Calculated properties

ZrSiO4 in I41/amd, N on O's site next to a vacancy of O, charge +2, spin 1/2, about Cs symmetry, nucleus: O with 1 Si at 1.63 Å and 2 Zr at 2.13 to 2.31 Å, 2.72 Å from the atom with the most spin, mean of 2 alike by r²SCAN on HSE06 geometries (remark: in a test radical the isotropic part was over 25% off the all-electron value) => Fermi contact hyperfine coupling a_iso of ¹⁷O -13.9 MHz, ¹⁷O anisotropic hfi parameter (A∥ − a)/2 -5.92 MHz
wurtzite ZnO in P6₃mc, Ag-on-Zn substitution adjacent to a Zn vacancy (Ag_Zn–V_Zn), charge -2, spin 1/2, about Cs symmetry, nucleus: O with 3 Zn at 1.93 to 1.94 Å and 1 Ag at 2.39 Å, 2.39 Å from the atom with the most spin, mean of 2 alike by PBEsol on HSE06 geometries => Fermi contact hyperfine coupling a_iso of ¹⁷O -30.0 MHz, ¹⁷O anisotropic hfi parameter (A∥ − a)/2 -12.0 MHz, eQV_zz/h at the ¹⁷O nucleus 1.15 MHz, N↑ − N↓ in the atom's Voronoi cell 0.077 electrons